Calculated properties

r2SCAN+D3(BJ) predicts that C7H5IO2 in P21 (at 3 GPa) has a hole mass (harmonic mean over directions) of 1.242 m_e.
GGA-PBEsol gives LaBaNO in Pca2_1 a hole mass (harmonic mean over directions) of 1.630 m_e.
LDA gives Kr in Fm-3m ((111) in-plane biaxial strain of +1%) (remark: doubtful) a hole mass (harmonic mean over directions) of 2.800 m_e.
LAK gives Sn3TiS7Se in R3m (+1% uniaxial deformation along [0001]) (remark: doubtful) a hole mass (harmonic mean over directions) of 1.008 m_e.
LDA predicts that InMgAgTe3 in Cm (remark: doubtful) has a hole mass (harmonic mean over directions) of 0.160 m_e.
rMGGAC gives RbCuC2 in P42/mmc (remark: doubtful) a hole mass (harmonic mean over directions) of 1.179 m_e.
r2SCAN+D3(BJ) predicts that C3H9ClSi in P2_1/m ((100) in-plane biaxial strain of +3%) (remark: doubtful) has a hole mass (harmonic mean over directions) of 2.332 m_e.
r2SCAN+D3(BJ)-ATM gives Zn2P2O7 in P2_1/c a hole mass (harmonic mean over directions) of 1.875 m_e.